First-principles data

Formula  Space group  Case  Functional  Result  observed
cubic CMn3Mo3  No. 227  -  DFT (r2SCAN)  highest magnetic moment on any atom 3.10 μ_B; μ0M 0.37 T; absolute value of the spin polarization at EF 14 %  -
monoclinic Co5Ge  No. 12  -  DFT (r2SCAN)  highest magnetic moment on any atom 1.95 μ_B; μ0M 1.51 T; absolute value of the spin polarization at EF 57 %; energy of the lowest non-ferromagnetic order relative to the ferromagnetic state 108 meV per magnetic atom  -
cubic Al6Fe5Si2  No. 217  double counting: fixed, bands: r2scan, kelvin: 600  r2SCAN+DMFT at 600 K with a fixed double counting, paramagnetic  DMFT bandgap Eg in the PM phase 0.0 eV; maximum persistent local magnetic moment along one axis in the paramagnetic state (DMFT) 0.90 μ_B; largest DMFT instantaneous local moment m_inst along the spin quantisation axis 1.88 μ_B  -
monoclinic Au2CuGeP2  No. 9  -  r2SCAN+rVV10  net magnetization 0.00 μB/atom  -
tetragonal silica (SiO2)  No. 122  -  DFT (r2SCAN)  density 2.23 g/cm3; energy above the lowest-energy combination of other phases 6 meV atom⁻¹; cohesive energy Ec 6.47 eV/atom  SiO2 (low-tridymite): density 2.26 g/cm³ (298 K); SiO2 (α-quartz, P3221): cohesive energy 1859 kJ/mol (298 K, enthalpy of atomisation from thermochemical data)
trigonal Fe2Mg2O9Re2  No. 165  -  DFT (r2SCAN)  highest magnetic moment on any atom 3.68 μ_B; μ0M 0.00 T; energy of the lowest non-ferromagnetic order relative to the ferromagnetic state -40 meV per magnetic atom  -
NaZnBi  P4/nmm  temperature: 750, phases: both  DFT (r2SCAN)  V_cryst (AIMD, 750 K) 28.14 Å³/atom  -
(10-2)-oriented monoclinic CuNiSc2 surface  No. 11  spin-restricted  DFT (r2SCAN)  work function φ 3.45 eV  -
orthorhombic barium metasilicate (BaSiO3)  No. 19  -  DFT (r2SCAN)  V/N 16.1 Å³/atom  -
triclinic Gd3O12Y5  No. 1  -  DFT (r2SCAN)  V/N 15.2 Å³/atom  -
orthorhombic Al2MgO6Si  No. 63  -  DFT (r2SCAN)  V/N 9.4 Å³/atom  -
rhombohedral FeMn6  No. 148  -  DFT (r2SCAN)  elastic shear modulus 50 GPa; Young's modulus of elasticity 125 GPa  -
MgMn7  Im-3m  -  DFT (r2SCAN)  formation energy 0.04 eV/atom  -
monoclinic Ba6OSSi2  No. 14  -  diffusion Monte Carlo on cohesion (with LDA's fixed nodes)  cohesive energy E_coh from diffusion quantum Monte Carlo 3.73 eV/atom  -
Sc2WOs4IrB2  P4/mbm  -  DFT (r2SCAN)  formation energy -0.55 eV/atom  -
La3NbS5  P4/mmm  -  r2SCAN+rVV10  V/N 24.4 Å³/atom  -
trigonal Al2Be3C3  No. 156  -  DFT (r2SCAN)  net magnetization 0.00 μB/atom  -
trigonal Cr2Fe3Mn3O18Sc4  No. 157  -  r2SCAN+U  net magnetization 0.17 μB/atom  -
tetragonal cupric oxide (CuO)  No. 84  -  hybrid DFT (HSE06)  formation energy -0.64 eV/atom  CuO (C2/c): formation enthalpy -37.1 kcal/mol (298 K)
orthorhombic AlInO4Sr  No. 19  -  DFT (r2SCAN)  formation energy -2.71 eV/atom  -
orthorhombic Cu6NiSn  No. 59  -  DFT (r2SCAN)  formation energy 0.00 eV/atom  -
tetragonal Fe3MnN4  No. 121  -  DFT (r2SCAN)  density 5.32 g/cm3; cohesive energy Ec 4.76 eV/atom; total density of states (TDOS) at EF 0.327 per eV per atom  -
orthorhombic InSc3Se6  No. 33  -  r2SCAN+rVV10  net magnetization 0.00 μB/atom  -
tetragonal La2O5SrZn  No. 127  -  DFT (r2SCAN)  net magnetization 0.00 μB/atom  -